Calculated properties

Calculations on the reaction Al (adatom) + Ga (top layer) → Al (top layer) + Ga (adatom) (incorporation of an adatom) on clean GaSb(110) (1.58 nm² cell) with rev-vdW-DF2//r²SCAN+rVV10 (remark: not checked against measurements) yield an incorporation energy (negative if favorable) of -0.38 eV.